Task: estimate the DFT (r2SCAN) result for Y2Ru2In3 (C2/m).
Answer: DOS(EF) 0.56 per eV per atom

Q: What does r²SCAN+rVV10 give for hexagonal CrY6Sb2 (#189)?
A: The Y 4d partial density of states at the Fermi level per eV per Y atom is 0.64, the Cr 3d partial density of states at the Fermi level per eV per Cr atom is 0.32, the Sb 5s partial density of states at the Fermi level per eV per Sb atom is 0.006 and the Sb 5p partial density of states at the Fermi level per eV per Sb atom is 0.063.